At the rev-vdW-DF2 level, the reaction CH3NH* → CH3* + NH* on Si-terminated CoSi2(111) (remark: not checked against measurements) shows a reaction energy (each species adsorbed separately) of 0.42 eV. At the harmonic transition-state theory on optB88-vdW//rev-vdW-DF2 level, the reaction CCHC* → CHC* + C* on Si-terminated HfSi(210) (axes b < c < a) (remark: the same calculation in rev-vdW-DF2 missed its lab check on barriers; the surface itself rearranges) shows a log10 of the backward rate constant in s⁻¹ (300 °C, per site at unit coverages) of 5.0.